orthorhombic Pd2NiTi3Ge3 in Amm2, orthorhombic by r2SCAN -> formation energy -0.70 eV/atom
cubic InIrTiCa in F-43m, cubic by HSE06 -> calculated smallest direct gap 1.944 eV
MgRh2Si in Fm-3m by HSEsol -> volume 12.8 Å³/atom
cubic Ag3Cu in Pm-3m, cubic by EAM (force field) -> shear modulus (Hill average) 38.27 GPa, Young's modulus (Hill average) 103.7 GPa, elastic constant C11 147.0 GPa, elastic constant C12 104.6 GPa, elastic constant C44 56.81 GPa, Poisson's ratio (Hill average) 0.354